Task: estimate the B2GP-PLYP-D3(BJ)//ωB97X-D3(BJ) result for the gas-phase dissociation Si(nBu)Cl3 → SiCl3 + nBu (remark: not checked against measurements).
Answer: bond cleavage energy at 0 K 3.86 eV

Q: What does DFT-LDA give for the polar Pca2₁ phase of ZrO₂ with 6.25 cat.% Ge ((111) epitaxial film, -2% biaxial strain, alloy modeled by one Zr₃₀Ge₂O₆₄ SQS, polarization reversal of 32 formula units along the lowest path found without constraints) (remark: not checked against measurements; the path passes a structure below both polar states; its saddle is one of uniform reversal)?
A: The transition-state energy for polarization switching, relative to the initial polar state is 1.2 meV per formula unit.

Task: estimate the dielectric-dependent range-separated hybrid r2SCAN result for In-substitutional Se in freestanding ML InSe.
Answer: maximum stable defect charge q_max 1 e and smallest stable q (signed) -1 e

Task: estimate the DFT (r2SCAN) result for Hᵢ-Li_{Zn} in ZnGaInO₄ (space group P2/m, No. 10) (host with row-type Ga–Zn order, defect in charge state q = 0) (remark: such values missed their lab check, which had only other elements).
Answer: initial-state Ga 2p core-level shift ΔE_B with respect to the perfect crystal for the atom at 2.9 Å from the defect centre 0.19 eV, initial-state Zn 2p core-level shift ΔE_B with respect to the perfect crystal for the atom at 2.9 Å from the defect centre 0.16 eV, initial-state In 3d core-level shift ΔE_B with respect to the perfect crystal for the atom at 3.2 Å from the defect centre 0.03 eV, initial-state Ga 2p core-level shift ΔE_B with respect to the perfect crystal for the atom at 3.3 Å from the defect centre 0.20 eV, initial-state Ga 2p core-level shift ΔE_B with respect to the perfect crystal for the atom at 3.5 Å from the defect centre -0.11 eV and initial-state Zn 2p core-level shift ΔE_B with respect to the perfect crystal for the atom at 3.6 Å from the defect centre -0.08 eV

Q: What does transition-state theory on r2SCAN+rVV10 (no better than guessing on published processes) give for the initial uptake of tricarbonyl(trimethylenemethane)ruthenium after the inhibitor (dimethylamino)trimethylsilane (100 Pa; a full layer wherever it stays) on bare W(110) versus amorphous SiO2 with 4.1 OH per nm² (precursor at 10 Pa) (remark: this method missed its lab check on sticking probabilities; first steps on ideal surfaces, not a film's selectivity; one patch of a glass that a learned potential made; the limits are for a further step that takes 1 s or no time; the reference surface relaxed to a lower form; the slab has a lower form; this approach missed its lab check on selectivity; uptake on SiO2 is rough; uptake on W(110) is rough)?
A: The lower bound on the base-10 logarithm of the uptake rate on W(110) relative to SiO₂ at 150 °C is 23.5, the lower bound on the base-10 logarithm of the uptake rate on W(110) relative to SiO₂ at 250 °C is 18.7, the upper limit of log10 of the uptake rate on W(110) over that on SiO₂ at 150 °C is 27.1 and the upper limit of log10 of the uptake rate on W(110) over that on SiO₂ at 250 °C is 23.6.

Q: What does HSE06+D3(BJ)//r2SCAN+rVV10 give for Ru_6 adsorbed on F-covered α-cristobalite SiO₂(101) (4.9 F/nm²) (lowest total energy among the structures sampled, no cluster-surface reaction) (remark: the same calculation in r2SCAN+rVV10 missed its lab check; rests on an intact structure that is metastable against reacting with the surface; the program warned about an electronic state)?
A: The island binding energy per atom with respect to well-separated adatoms (> 0 if bound) is 2.52 eV, the average binding energy per atom of the supported cluster, free-atom reference (positive = bound) is 2.81 eV and the E_4 + E_2 − E_N (adsorbed clusters, N the total number of atoms) is 4.98 eV.

Task: estimate the optB88-vdW//rev-vdW-DF2 result for AlHCl₂ on the (110) surface of molybdenum (remark: the same calculation in rev-vdW-DF2 missed its lab check on binding energies; some starts fell apart, so it may be short-lived).
Answer: harmonic ΔG_ads at 200 °C, 10 Pa -1.28 eV, harmonic ΔG_ads at 300 °C, 10 Pa -1.02 eV and harmonic ΔG_ads at 400 °C, 10 Pa -0.78 eV

Q: What does DFT (r2SCAN) give for RhScGe (space group Pnma, No. 62) (crystal structure from r2SCAN, cell edges b, a, c in order of increasing length)?
A: The ρ₀λ product along a (constant mean free path approximation) is 35.4 ×10⁻¹⁶ Ω m², the b-axis ρ₀λ figure of merit in the constant-mean-free-path approximation is 20.5 ×10⁻¹⁶ Ω m², the ρλ along the c axis at constant λ is 29.0 ×10⁻¹⁶ Ω m² and the resistivity-mean free path product ρλ in the constant-λ approximation (from the orientationally averaged conductivity) is 26.9 ×10⁻¹⁶ Ω m².

Q: What does rev-vdW-DF2 give for the band of the rock of NH2 bonded to Ga (mixed with the wag of NH2 bonded to Ga; the 3rd highest in wavenumber of 3 such; 2 modes per cell) on (3 NH₂ + NH₃)/GaN(0001) with one adsorbate atop every surface Ga (1.0 nm² supercell) (remark: not checked against measurements; the slab has an unscreened polarization field)?
A: The absolute IR intensity A per cell (E-field perpendicular to the surface) is 0.0 km/mol.

Q: What does r2SCAN+rVV10 give for Pca2₁ HfO₂ with 6.25% Al on cation sites, compensated by vacancies on 1.56% of O sites ((111) film, ε_xx = ε_yy = +2%, single SQS cell (Hf₃₀Al₂O₆₃))?
A: The cell volume per cation is 33.43 Å³, the average anion off-centring along the polar direction, relative to the fluorite sites is 0.206 Å and the σ_∥ (mean in-plane stress, tensile positive) is 3.5 GPa.

Q: What does PBEsol + dilute-defect thermodynamics give for ScAl₃ (space group Pm3̄m, No. 221) (Sc excess of 0.2 at.%) (remark: the same calculation in r2SCAN missed its lab check on diffusion in compounds)?
A: The effective activation energy for Al vacancy-mediated diffusion at 300 °C (formation + migration) is 1.85 eV, the apparent diffusion activation energy at 300 °C, Al antisite–vacancy complex mechanism, formation plus migration is 9.17 eV, the apparent diffusion activation energy at 300 °C, Sc antisite–vacancy complex mechanism, formation plus migration is 1.88 eV and the total effective activation energy Q for diffusion by Sc_i at 300 °C, sum of interstitial formation and migration terms is 3.82 eV.

Task: estimate the HSE06 on r2SCAN geometries result for an O atom (bonded to 2 In and 2 Zn; 3.49 Å from the defect) at an O vacancy (charge 0; the missing O was bonded to 3 In and 1 Zn; nearest metals In at 1.5 Å, Zn at 1.8 Å, In at 2.3 Å, In at 2.9 Å and Zn at 3.3 Å) in amorphous mixed oxide of indium, gallium and zinc in the atomic proportions 5:1:6 (remark: such values missed their lab check; a learned potential made the glass).
Answer: ¹⁷O quadrupole coupling constant (C_Q) 2.97 MHz

Q: What does ωB97M-V/SMD//B3LYP-D4 give for the intermediate in the aqueous cleavage of the Ge-O bond of Ge(GeH3)3-OH (a cluster model of germanium) by HF with H3O⁺ (3 further explicit waters, etchant at 1 mol/L, its parts already together, associative path; at this point: adduct)?
A: The Ge-O Wiberg bond order (bond to the leaving group) is 0.18, the IAO partial charge of the central Ge is 0.44 e, the IAO atomic charge on the departing O atom is -0.75 e and the WBI of the newly formed Ge–F bond is 0.42.

Q: What does hybrid DFT (HSE06) give for a C_{Cd} center in wurtzite CdS (remark: a further charge may be stable)?
A: The most positive thermodynamically stable charge state is 2 e and the lowest value of q among the stable charge states is 0.00 e.

Q: What does r2SCAN-D4//PBE0-D3(BJ) give for the gas-phase reaction Hf(NiPr2)(OMe)3 → HfH(OMe)3 + iPrN=CMe2 (remark: not checked against measurements)?
A: The ΔH_rxn at 298 K is 162.2 kJ/mol.

Q: What does PBE0-D3(BJ)/SMD//B3LYP-D4 with no outer waters give for the aqueous conversion of [TaO(C2H4NO2)(OH)2(H2O)] (distorted octahedral, singlet, ligand bound by 1 amine N and 1 carboxyl O) to [Ta(C2H4NO2)(OH)4] (octahedral, singlet, ligand bound by 1 amine N and 1 carboxyl O) (balanced by liquid water; ligand, in any protonation state: glycinate) (remark: not checked against measurements)?
A: The ΔG° at 25 °C is -7.6 kJ/mol.

Q: What does r2SCAN+rVV10 give for ZrO₂:(Sc,V) in the polar Pca2₁ phase, on 6.25% and 6.25% of cation sites respectively (fully relaxed (zero stress), one Zr₂₈Sc₂V₂O₆₄ SQS realization, single ferroelectric domain, Voigt axes 1 ∥ long lattice vector and 3 ∥ P counted from fluorite) (remark: not checked against measurements)?
A: The piezoelectric coefficient d33 is -3.5 pm/V, the piezoelectric coefficient d31 is -6.7 pm/V, the piezoelectric coefficient d32 is -4.4 pm/V, the piezoelectric coefficient d15 is -9.1 pm/V, the piezoelectric coefficient d24 is 9.4 pm/V and the film piezoelectric modulus d33,f under substrate clamping, along c is -6.46 pm/V.

Q: What does binary-encounter-Bethe (BEB) theory on Hartree-Fock orbitals with an ωB97M-V threshold give for gaseous Fe(PF3) (name: (trifluorophosphine)iron) (remark: not checked against measurements; Hartree-Fock's electronic state may differ from DFT's; a ground state's spin is unsure)?
A: The Maxwellian electron-impact ionization rate coefficient at T_e = 2 eV is 1e-15 m³/s, the Maxwellian electron-impact ionization rate coefficient at T_e = 3 eV is 4.5e-15 m³/s, the Maxwellian electron-impact ionization rate coefficient at T_e = 5 eV is 1.8e-14 m³/s and the Maxwellian electron-impact ionization rate coefficient at T_e = 10 eV is 6.7e-14 m³/s.

Q: What does a collision-limit estimate on PBE0-D3(BJ) give for the gas-phase reaction PCl3 → PCl2 + Cl (remark: not checked against measurements)?
A: The upper-bound log10 k(p→∞) at 200 °C, with k in s⁻¹ is -17.7, the upper-bound log10 k(p→∞) at 300 °C, with k in s⁻¹ is -11.6 and the upper-bound log10 k(p→∞) at 400 °C, with k in s⁻¹ is -7.4.

Q: What does vdW-DF2 give for HBr adsorbed on bare Rh(111) (coverage 1.01 per nm², reacted: split into Br (on Rh) and H (on Rh), 1 Br-H bond opened) (remark: the same calculation in r2SCAN+rVV10 missed its lab check; other products may be lower)?
A: The reactive adsorption energy from the gas (negative if exothermic) is -1.60 eV.

Task: estimate the harmonic transition-state theory on rev-vdW-DF2 result for the reaction Al(CH3)3* → Al(CH3)2* + CH3* on Al/Ni-terminated NiAl(110) precovered with 2.4 acac per nm² (1.64 nm² cell, acac: acetylacetonate) (remark: this method missed its lab check on clean surfaces' barriers; may be too fast, as any rise to the separated fragments isn't counted).
Answer: log10 of the forward rate constant in s⁻¹ at 200 °C 10.8, log10 of the forward rate constant in s⁻¹ at 300 °C 11.2, log10 of the forward rate constant in s⁻¹ at 400 °C 11.5 and log10 of the reactive sticking probability at 300 °C, assuming no blocking by the layer -3.6

Q: What does DFT-LDA give for (Mg, Zr)-codoped w-GaN with Mg on 8.33% and Zr on 8.33% of cation sites ((0001) monodomain film, in-plane biaxial strain 0%, a single quasi-random Ga₄₀Mg₄Zr₄N₄₈ configuration) (remark: the same calculation in r2SCAN+rVV10 missed its lab check)?
A: The out-of-plane d33,f of a substrate-clamped film is 4.06 pm/V.

Q: What does B3LYP-D4/C-PCM with 12 explicit outer waters give for the aqueous species Au(C₂H₃N₃)(H₂O)₃³⁺ (square planar, singlet, ligand bound by 1 ring N, protonated at ring N; ligand, in any protonation state: 1,2,4-triazole)?
A: The avg. d(Au–N_ring) is 1.997 Å, the average gold–water bond length is 2.004 Å, the number of H-bonds donated to outer-shell waters is 7 and the n_HB accepted from outer-shell waters is 1.

Q: What does r2SCAN-D4//ωB97X-D3(BJ) give for the gas-phase ion-pair formation e⁻ + BMeCl → BMe⁺ + Cl⁻ + e⁻ (remark: not checked against measurements)?
A: The thermochemical reaction threshold ΔE(0 K) is 9.30 eV.